Calculated properties

We ran DFT-r2SCAN on Mg₃Pt₁₇Ga₄ [#47] and found that its ΔH_f is -0.58 eV/atom.